Calculated properties

crystal; space group; system; functional; remark; result
c-Si; -; complex formed by Ge at a substitutional site and interstitial Cu (Ge_{Si}–Cu_{i}), charge 0, spin 1/2, about C2v symmetry, nucleus: Si with 3 Si at 2.35 to 2.38 Å, 1 Ge at 2.44 Å and 1 Cu at 2.45 Å, 2.45 Å from the atom with the most spin, mean of 2 alike; HSE06; probably depends on the cell's size; "spin-up minus spin-down electron count in the atom's Voronoi cell 0.015 electrons; s-projected spin magnetization within the atom's PAW sphere 0.003 electrons; PAW-sphere p spin population of the atom -0.001 electrons; d-projected spin magnetization within the atom's PAW sphere 0.004 electrons"
aqueous [MoO(HPO4)(H2O)4]; -; "octahedral, singlet, ligand bound by 1 phosphoryl O, protonated at phosphoryl O; ligand, in any protonation state: phosphate"; ωB97M-V/SMD//B3LYP-D4 with 12 explicit outer waters; -; net intrinsic atomic orbital charge of the outer-sphere water molecules 0.10 e
the aqueous cleavage of the Zr-N bond of Zr(OH)3-NHZr(OH)3 (a cluster model of the oxidised surface of a nitride of Zr) by H2O2 (keeping its O-O bond); -; 3 further explicit waters, etchant at 1 mol/L, a path on which the metal first binds the new group; LC-ωPBE-D3(BJ)/SMD//B3LYP-D4; "this method missed its lab check; the change with temperature is unreliable; the metal has fewer neighbors than in many solids, so may react far more easily than its film; the metal may hold too few waters; ωB97M-V's barriers on metals are below measured ones; forms with a further bridge, which can be much lower, were left out"; log10 of the Eyring rate constant per bond (s⁻¹) at 80 °C and 1 M etchant 3.7
gallium zinc oxide (amorphous, 1 Ga per 5 Zn); -; "O atom (bonded to 4 Zn; 3.27 Å from the defect) at an O vacancy (charge +2; the missing O was bonded to 2 Ga and 1 Zn; nearest metals Ga at 1.9 Å, Zn at 2.2 Å, Zn at 3.3 Å, Zn at 3.5 Å and Zn at 3.5 Å)"; HSE06 on r2SCAN geometries; "such values missed their lab check; a learned potential made the glass; includes a lasting rearrangement of the glass"; ¹⁷O quadrupole coupling C_Q (eQV_zz/h) 3.35 MHz
aqueous cleavage of the Si-Cl bond of Si(SiH3)3-Cl (a cluster model of silicon after a halogen's etch) by water (helped by F⁻); -; adduct-free direct pathway, 1 M etchant, 3 added explicit waters; ωB97M-V/C-PCM//B3LYP-D4; "this method missed its lab check; another of the molecules may react from a side branch more easily; rough, as its top isn't a saddle"; "Δ‡G at 25 °C (greatest increase from the reactants or any preceding local minimum) 36.0 kJ/mol; log10 of the Eyring rate constant per bond (s⁻¹) at 25 °C and 1 M etchant 6.5"
aqueous OH⁻ attack on the Si-H bond of Si(SiH3)F2-H, a cluster model of silicon, in the presence of N(CH3)4⁺; -; microsolvated by 3 additional H2O, c(preassociated etchant) = 1 mol/L, associative path; ωB97M-V/C-PCM//B3LYP-D4; this method missed its lab check; "Gibbs energy change ΔG for forming the prereaction complex from the separated reactants at 25 °C 34.2 kJ/mol; G(first intermediate, adduct) − G(separated reactants) at 25 °C -71.1 kJ/mol; ΔG of the second intermediate vs. separated reactants (bond broken, new group bound to the center, 25 °C) -9.8 kJ/mol; product-complex free energy at 25 °C, referenced to the free reactants -161.0 kJ/mol"
dissociation of adsorbed TiI4 into adsorbed TiI3 and I on the Ti-covered, Al-terminated Al3Ti(110) surface (17.9 Ti nm⁻²); -; periodic surface cell of 1.4 square nanometres; rev-vdW-DF2; "this method missed its lab check on clean surfaces' barriers; the program warned about an electronic state"; "TS energy vs. gas-phase reactant -7.07 eV; change in transition-state energy from the clean surface, with both energies relative to the gas -4.73 eV"
gas-phase dissociative electron attachment e⁻ + Ti(NMe2)3(OSiH3) → Ti(NMe2)2(OSiH3)⁻ + NMe2; -; -; ωB97M-V//ωB97X-D3(BJ); "not checked against measurements; a ground state's spin is unsure"; thermodynamic threshold energy at 0 K 2.94 eV
bare cubic TaN(100), distorted; -; "surface N atom (bonded to 4 Ta, and to B of the adsorbate; 0.3 Å above the adsorbate-free surface's top heavy atom) beside intact adsorbed BF3, coverage 0.65 per nm²"; r2SCAN on r2SCAN+rVV10 geometries; "the thin slab distorts; the surface is metastable, as it has a lower form"; "ground-state Bader charge of N -1.84 e; q_Bader(N) with the core hole (hole charge included) -1.52 e"
aqueous reaction of H3PO4 with HfF3-NH2 (a model cluster for the oxidised surface of hafnium nitride) that breaks the Hf–N bond; -; extra explicit waters: 3, etchant: 1 M, path: new group binds to the metal first; PBE0-D3(BJ)/SMD//B3LYP-D4; "this method missed its lab check; includes the metal's uptake of water; the metal may hold too few waters"; "Gibbs energy change ΔG for forming the prereaction complex from the separated reactants at 25 °C -143.0 kJ/mol; free energy of the Hf–O bond-forming transition state TS1 relative to the isolated reactants at 25 °C -112.1 kJ/mol; G(intermediate) − G(separated reactants) at 25 °C (bond intact, new non-aqua ligand on the metal) -180.9 kJ/mol; Gibbs free energy of TS2 (Hf–N bond cleavage) relative to the separated reactants at 25 °C -125.4 kJ/mol; product-complex free energy at 25 °C, referenced to the free reactants -199.8 kJ/mol"
interstitial Ir in amorphous SrTiO3; -; net charge +3, mean of per-cell minimum-energy sites; r2SCAN; "this method missed its lab check; a learned potential made the glass"; minimum interatomic distance to Ir 1.94 Å
wurtzite GaN with Sr on 25% of the cation sites and Ti on 25% of the cation sites; -; stress-free, one quasi-random Ga24Sr12Ti12N48 cell; r2SCAN+rVV10; -; "ECN of Ga 3.8; mean bond distance of Ga to its bonded neighbours 1.967 Å; ECN of Sr 4.3; mean bond distance of Sr to its bonded neighbours 2.472 Å; ECN of Ti 3.6; mean bond distance of Ti to its bonded neighbours 1.916 Å"
dissociation of adsorbed HCl into adsorbed Cl and H on the Si-terminated NbSi2(10-12) surface precovered with 13.7 F per nm²; -; periodic surface cell of 1.53 square nanometres; rev-vdW-DF2; "this method missed its lab check on clean surfaces' barriers; the surface itself rearranges; the layer rearranges into a higher form than its reference, and a lower one may exist; may include a further rebuilding of the surface; any barrier to entering the layer is left out"; TS energy vs. gas-phase reactant 0.12 eV
substitutional Sn on an Ga site near the amorphous Al2O3/amorphous InGa3Zn2O8 interface; -; z = 6.3 Å into a-InGa3Zn2O8 (z = 0 at interface 1), bonding neighbors: 4 O; HSE06; "one site in one model; shallow levels aren't counted"; lowest-formation-energy charge state across the whole amorphous InGa3Zn2O8 band gap 1 e
Sr5Ti4O13 in the Ruddlesden-Popper structure with lanthanum on strontium sites and aluminum on titanium sites (2 La and 2 Al in 2 formula units); -; lowest-energy configuration located, stress-free cell, space-group symmetry P-1, ideal RP axes chosen with a ≤ b; PBEsol on r2SCAN+rVV10 geometries; "not checked against measurements; its symmetry isn't settled"; "a-axis Born effective charge averaged over the Sr atoms 2.48 e; mean strontium dynamical effective charge along the b axis 2.48 e; mean strontium Born dynamical charge along c 2.74 e; a-axis Born effective charge averaged over the La atoms 4.40 e; mean lanthanum dynamical effective charge along the b axis 4.40 e; mean lanthanum Born dynamical charge along c 3.85 e"
pristine Pt(111) surface; -; "reaction NMe2* → MeN=CH2* + H* (ligand's decomposition on a metal; following HNMe2 → NMe2* + H), 1.07 nm² simulation cell"; RPBE//r2SCAN+rVV10; its electronic state is in doubt; "activation energy 0.29 eV; reverse reaction barrier 0.71 eV"
CO adsorbed on Ni-terminated δ-Ni2Si(100) (axes b < a < c) precovered with 15.3 Si per nm²; -; periodic surface cell of 1.05 square nanometres; optB88-vdW//rev-vdW-DF2; "the same calculation in rev-vdW-DF2 missed its lab check on clean surfaces; the surface itself rearranges"; "E_ads (negative if bound) -0.72 eV; shift in adsorption energy vs. the clean surface (positive if weaker) 1.06 eV"
gas-phase ligand exchange between ScBr3 and In(CH3)3 to form Sc(CH3)Br2 and In(CH3)2Br; -; -; ωB97X-D3(BJ); -; "length of the first reactant's scandium–bromine bond undergoing reaction 2.41 Å; Mayer bond order of the reacting Sc-Br bond in the first reactant 1.12; q_Hirshfeld(Sc) in the first reactant 0.59 e; In–C bond length (reacting bond, second reactant) 2.15 Å; In–C Mayer bond order in the second reactant (reacting bond) 1.03; Hirshfeld atomic charge q(In) in the second reactant 0.60 e"
monoclinic ZrO2; P21/c; complex formed by an Al atom occupying a Zr lattice site and a N atom occupying an O lattice site (AlZr–NO), charge +1, spin 1/2, on the O site with 3 Zr at a mean 2.09 Å, about C1 symmetry, nucleus: O with 3 Zr at 2.11 to 2.23 Å and 1 Al at 2.41 Å, 2.7 Å from the atom with the most spin; HSE06; this charge is never the stable one; PAW-sphere p spin population of the atom 0.018 electrons
GaAl3P4; P-43m; Ta on Ga's site, an ordered alloy; HSE06; -; "ZPL (h⁺ capture at q = 0) 1.24 eV; lattice relaxation energy for hole capture by the 0 charge state 0.15 eV; mean phonon energy ħω for hole capture at q = 0 47 meV; lower limit of the Huang-Rhys parameter for hole capture at q = 0 3.2; classical activation barrier to radiationless hole capture at a centre of charge 0 2.02 eV; PL peak position for radiative hole capture by the 0 charge state 1.09 eV"
uncoated rutile-phase TiO2(110); -; ordered monolayer of the thiol C7H8S (R-SH → RS* + H*, R = benzyl, H* on a surface anion), 1-molecule cell, 2.61 molecules/nm²; optB88-vdW on rev-vdW-DF2 geometries; "not checked against measurements; sensitive to the slab's thickness"; SAM formation energy per molecule vs the unfunctionalized surface and gas-phase precursor (negative if exothermic) -1.35 eV
Ni(CO)4* dissociation to Ni(CO)3* and CO* on Ni–Si-terminated NiSi(111) with an adlayer of 7.8 Ni atoms nm⁻²; -; periodic surface cell of 1.16 square nanometres; harmonic transition-state theory on RPBE//rev-vdW-DF2; "the saddle is mainly another motion than the bond's breaking; may be too fast, as any rise to the separated fragments isn't counted"; log10 of the reactive sticking probability at 300 °C 0.0
amorphous In-Zn oxide (In:Zn = 1:1); -; "O atom (bonded to 2 In and 3 Zn; 3.11 Å from the defect) at an O vacancy with one H 4.2 Å away (charge +1; as H on metal; the missing O was bonded to 3 In and 1 Zn; the metals nearest to the vacant site are In at 2.0 Å, In at 2.3 Å, In at 2.5 Å, Zn at 2.6 Å and Zn at 2.6 Å)"; LAK on r2SCAN geometries; "such values missed their lab check; a learned potential made the glass"; ¹⁷O quadrupole coupling C_Q (eQV_zz/h) 0.70 MHz
gallium zinc oxide (amorphous, 2 Ga per 1 Zn); -; "O atom (bonded to 3 Ga and 1 Zn; to 2 Ga and 1 Zn without the defect; 2.60 Å from the defect) at interstitial H (charge -1; as H on metal; nearest metals Zn at 1.7 Å, Ga at 1.7 Å, Ga at 3.2 Å, Ga at 3.3 Å and Ga at 3.4 Å)"; r2SCAN; "such values missed their lab check; a learned potential made the glass; usually not the lowest form at this charge; includes a lasting rearrangement of the glass"; "¹⁷O quadrupole coupling C_Q (eQV_zz/h) -4.12 MHz; quadrupolar asymmetry parameter ηQ 0.80"